Calculated properties

formula & space group & system & functional & remark & result \\
\hline
monoclinic HfO₂ & P2₁/c, No. 14 & vacancy–S complex (V_O–S_O), charge +1, spin 1/2, on the O site with 3 Hf at a mean 2.08 Å and the O site with 3 Hf at a mean 2.08 Å, about C1 symmetry, nucleus: O with 4 Hf at 2.10 to 2.29 Å, 2.15 Å from the atom with the most spin & DD-PBE0 on HSE06 geometries & - & isotropic ¹⁷O hyperfine coupling a -8.26 MHz; axial ¹⁷O hyperfine coupling b (A∥ = a + 2b) -4.04 MHz; quadrupole coupling eQVzz/h of ¹⁷O 0.80 MHz; net spin on the atom (in its Voronoi cell) 0.063 electrons \\
beta-Ga₂O₃ & C2/m, No. 12 & substitutional Rh on the Ga site, charge +2, spin 1, on the Ga site with 6 O at a mean 2.00 Å, about Cs symmetry, nucleus: O with 3 Ga at 1.92 to 2.10 Å and 1 Rh at 2.01 Å, 2.01 Å from the atom with the most spin, mean of 2 alike & r2SCAN on HSE06 geometries & in a test radical the isotropic part was over 25% off the all-electron value & isotropic ¹⁷O hyperfine coupling a -0.84 MHz; axial ¹⁷O hyperfine coupling b (A∥ = a + 2b) -2.87 MHz \\
α-Al₂O₃ & R3̄c, No. 167 & La–Ga complex (La_Al–Ga_Al), charge +1, spin 1/2, about C1 symmetry, nucleus: O with 2 Al at 1.89 to 1.94 Å, 1 Ga at 1.94 Å, 1 O at 2.13 Å and 1 La at 2.22 Å, 2.13 Å from the atom with the most spin & PBEsol on HSE06 geometries & - & isotropic ¹⁷O hyperfine coupling a -45.3 MHz; axial ¹⁷O hyperfine coupling b (A∥ = a + 2b) -47.5 MHz; quadrupole coupling eQVzz/h of ¹⁷O -3.22 MHz; net spin on the atom (in its Voronoi cell) 0.286 electrons \\
HfSiO4 & I41/amd & Al on Si's site next to interstitial H, charge -1, spin 1/2, about C1 symmetry, nucleus: O with 1 Al at 1.75 Å, 1 H at 1.90 Å and 2 Hf at 2.04 to 2.20 Å, 1.9 Å from the atom with the most spin & PBEsol on HSE06 geometries & this charge is never the stable one & isotropic ¹⁷O hyperfine coupling a -54.3 MHz; axial ¹⁷O hyperfine coupling b (A∥ = a + 2b) -19.7 MHz; quadrupole coupling eQVzz/h of ¹⁷O 0.72 MHz; net spin on the atom (in its Voronoi cell) 0.120 electrons \\
monoclinic ZrO₂ & P2₁/c, No. 14 & Nb–La complex (Nb_Zr–La_Zr), charge -1, spin 1/2, about C1 symmetry, nucleus: O with 1 Nb at 1.98 Å, 1 Zr at 2.01 Å and 1 La at 2.27 Å, 1.98 Å from the atom with the most spin & PBEsol on HSE06 geometries & - & isotropic ¹⁷O hyperfine coupling a 1.59 MHz; axial ¹⁷O hyperfine coupling b (A∥ = a + 2b) -1.50 MHz; quadrupole coupling eQVzz/h of ¹⁷O 2.04 MHz; net spin on the atom (in its Voronoi cell) 0.012 electrons \\
ordered Hf₀.₅Zr₀.₅O₂ & Pc, No. 7 & Ta–Sr complex (Ta_Hf–Sr_Hf), polar orthorhombic phase, Hf and Zr in alternate (001) planes, charge 0, spin 1/2, about C1 symmetry, nucleus: O with 2 Hf at 2.03 to 2.14 Å and 1 Zr at 2.16 Å, 4.56 Å from the atom with the most spin & r2SCAN on HSE06 geometries & this charge is never the stable one; in a test radical the isotropic part was over 25% off the all-electron value & isotropic ¹⁷O hyperfine coupling a -4.53 MHz; axial ¹⁷O hyperfine coupling b (A∥ = a + 2b) -4.36 MHz \\
alpha-quartz SiO₂ & - & Sn–S complex (Sn_Si–S_O), charge +1, spin 1/2, about C1 symmetry, nucleus: O with 1 Si at 1.62 Å and 1 Sn at 1.91 Å, 3.04 Å from the atom with the most spin & r2SCAN on HSE06 geometries & in a test radical the isotropic part was over 25% off the all-electron value & isotropic ¹⁷O hyperfine coupling a -9.38 MHz; axial ¹⁷O hyperfine coupling b (A∥ = a + 2b) -6.82 MHz \\